DFT results

Sc2In2AlN5 in R3m was studied in r2SCAN, where its hole effective mass m$_{h}$* harmonically averaged over directions equals 0.584 m_0. Within r2SCAN, Ba$_{3}$La$_{6}$CoIr$_{2}$ in P-31m is found to have a V/N of 39 A^3/atom.